Simulation summary

With HISS, we obtain for the (110) surface plane of tetragonal Nb2Ru3In (P4/mmm, No. 123) (9.0 Å film) a calculated E_gap of 0.00 eV.

Calculations on the (100) surface plane of monoclinic Sn2MnTe4 (C2/m, No. 12) (13.5 Å film) with PBEsol yield a calculated E_gap of 0.00 eV.

Calculations on the (11-20) surface plane of anti-CdCl2-type Cs2O (8.3 Å film) with LDA yield a calculated E_gap of 0.73 eV. As measured, bulk Cs2O (R-3m) has a band gap of 2.0 eV.

With HSE06, we obtain for the (100) surface of HfAu5 (C2/m) (8.8 Å film) a calculated E_gap of 0.00 eV.